Computed values

crystal & symmetry & case & functional & result \\
\hline
La$_4$B$_2$N$_5$ & No. 12 & (310) surface plane & r2SCAN & work function 1.59 eV \\
magnesium cobalt manganese oxide Mg$_{30}$CoMnO$_{32}$ & No. 123 & - & r2SCAN+U & energy of a vacancy of O in a face 6.32 eV \\